First-principles data

bare Au(111), ordered monolayer of the alkyne C8H6 (R-C≡CH → RCC* + ½ H2, R = phenyl), 3.43 molecules per nm², 1 per cell by BEEF-vdW on rev-vdW-DF2 geometries (remark: not checked against measurements; without the herringbone reconstruction) → grafting energy per molecule from the vapour onto the ungrafted surface (favourable when negative) 0.31 eV, Φ_bare 5.37 eV
H-passivated diamond(111) surface, with every outermost C atom capped by one H, ordered monolayer of the alkyne C20H38 (C-H* + R-C≡CH → C-CH=CHR*, R = octadecyl), 3.65 molecules per nm², 1 per cell by r2SCAN+rVV10 on rev-vdW-DF2 geometries (remark: not checked against measurements) → grafting energy per molecule from the vapour onto the ungrafted surface (favourable when negative) -2.72 eV
ZrO2(-111) (monoclinic), hydroxylated, 4.5 bridging OH·nm⁻², ordered monolayer of the aminosilane C10H17NSi (O-H* + R-SiMe2(NMe2) → O-SiMe2R* + HNMe2, R = phenyl), 2.25 molecules per nm², 1 per cell by BEEF-vdW on rev-vdW-DF2 geometries (remark: not checked against measurements) → grafting energy per molecule from the vapour onto the ungrafted surface (favourable when negative) -0.97 eV
bare Al(111) substrate, ordered monolayer of the amine C4H11N (R-NH2 → RNH2*, R = butyl), 4.84 molecules per nm², 1 per cell by rev-vdW-DF2 (remark: not checked against measurements; a thicker slab binds a little more weakly) → grafting energy per molecule from the vapour onto the ungrafted surface (favourable when negative) -0.90 eV, energy change per unit area on reaction of the gas with the uncoated surface (negative if energy is released) -4.4 eV/nm²
bare Ir(111), ordered monolayer of the phosphonic acid C12H24F3O3P (R-PO(OH)2 → RPO3H* + ½ H2, R = 12,12,12-trifluorododecyl), 3.93 molecules per nm², 1 per cell by rev-vdW-DF2 (remark: not checked against measurements; a thicker slab probably binds a little more strongly) → grafting energy per molecule from the vapour onto the ungrafted surface (favourable when negative) -2.26 eV, energy change per unit area on reaction of the gas with the uncoated surface (negative if energy is released) -8.9 eV/nm²
bare Ta(110) substrate, ordered monolayer of C6H6O (R-OH → RO* + ½ H2, R = phenyl), 3.72 molecules per nm², 2 per cell by rev-vdW-DF2 (remark: not checked against measurements; a ring has leant over, and binds through its carbons) → grafting energy per molecule from the vapour onto the ungrafted surface (favourable when negative) -2.86 eV, energy change per unit area on reaction of the gas with the uncoated surface (negative if energy is released) -10.6 eV/nm²
bare tetragonal SrTiO3(001), SrO-ended, ordered monolayer of the sulfonic acid C18H38O3S (R-SO3H → RSO3* + H*, R = octadecyl, H* on a surface anion), 4.95 molecules per nm², 3 per cell by r2SCAN+rVV10 on rev-vdW-DF2 geometries (remark: not checked against measurements) → grafting energy per molecule from the vapour onto the ungrafted surface (favourable when negative) -4.21 eV
bare CoSi2(111), ending in a Si-Co-Si trilayer, ordered monolayer of the phosphonic acid C8H19O3P (R-PO(OH)2 → RPO3H* + ½ H2, R = octyl), 3.28 molecules per nm², 2 per cell by optB88-vdW on rev-vdW-DF2 geometries (remark: not checked against measurements; includes a rearrangement of the surface) → grafting energy per molecule from the vapour onto the ungrafted surface (favourable when negative) -2.70 eV
bare Rh(111) substrate, ordered monolayer of the carboxylic acid C8H8O2 (R-COOH → RCOO* + ½ H2, R = benzyl), 3.22 molecules per nm², 1 per cell by BEEF-vdW on rev-vdW-DF2 geometries (remark: not checked against measurements) → grafting energy per molecule from the vapour onto the ungrafted surface (favourable when negative) -0.84 eV, Φ_bare 5.37 eV
bare Ag(111) substrate, ordered monolayer of the sulfonic acid C4H10O3S (R-SO3H → RSO3* + ½ H2, R = butyl), 3.47 molecules per nm², 1 per cell by optB88-vdW on rev-vdW-DF2 geometries (remark: not checked against measurements) → grafting energy per molecule from the vapour onto the ungrafted surface (favourable when negative) -1.30 eV
bare Ni(111) substrate, ordered monolayer of the carboxylic acid C7HF5O2 (R-COOH → RCOO* + ½ H2, R = pentafluorophenyl), 2.75 molecules per nm², 1 per cell by BEEF-vdW on rev-vdW-DF2 geometries (remark: not checked against measurements) → grafting energy per molecule from the vapour onto the ungrafted surface (favourable when negative) -0.95 eV, Φ_bare 5.27 eV
bare W(110) substrate, ordered monolayer of the carboxylic acid C12H25NO2 (R-COOH → RCOO* + ½ H2, R = 11-aminoundecyl), 4.04 molecules per nm², 2 per cell by rev-vdW-DF2 (remark: not checked against measurements; a carboxylate has bent over, and binds through its carbon too) → grafting energy per molecule from the vapour onto the ungrafted surface (favourable when negative) -3.10 eV, energy change per unit area on reaction of the gas with the uncoated surface (negative if energy is released) -12.5 eV/nm²